First-principles data

When the band of the Si-O stretch of OH bonded to Si (mixed with the motion of the slab's own bonds; the higher in wavenumber of 2 such; 2 modes per cell) at the reacting site before the step O-HfCl3* + N2H4 → O-HfCl2(NHNH2)* + HCl (earlier: HfCl4 binds at O-H and loses Cl as HCl) on α-cristobalite SiO2(101) with 4.9 single silanols per nm² (1.6 nm² cell) is calculated with PBEsol, the mean bond length ⟨r⟩ of the stretching bonds is 1.623 Å.